DFT results

ordered InP0.8As0.2 (No. 44)
functional: LDA
energy of formation: -0.22 eV per atom

Na2LiI3Br6 (No. 12)
functional: AM05
highest zone-centre vibration of the computed cell: 232.1 cm⁻¹
energy of mixing from NaIBr2 and LiIBr2 in the R-3m structure: 0.138 meV/atom

PtSi4C4Sn (No. 156)
functional: HSE12s+SOC
volume: 12.5 Å³ per atom

Pb2Hg4Se3S3 (No. 1)
functional: r2SCAN
mean electron mass: 0.44 electron masses

Na2SnGeCl6 (No. 146)
functional: r2SCAN
theoretical band gap: 4.08 eV

Mg4AuSn (No. 97)
functional: SCAN
density of states within about 0.2 eV of the Fermi level: 0.360 states/eV per atom

MgGa2Se3Te (P1), +1.5% uniaxial strain along [010]
functional: r2SCAN
theoretical band gap: 2.19 eV

InAl4PAs4 (No. 160), +2% (0001) biaxial strain
functional: r2SCAN
volume: 24.1 Å³ per atom